We ran TPSS on PbGe$_{11}$ (No. 156) (remark: doubtful) and found that its density of states within about 0.4 eV of the Fermi level is 0.107 states/eV per atom.